DFT results

When Ba3 Ge2 Sr1 Te8 [Pm] is calculated with SG4, the theoretical energy gap is 0.16 eV.